First-principles data

vdW-DF3-opt2 predicts that NaTaO3 (R3c) has a mean electron effective mass of 0.54 electron masses.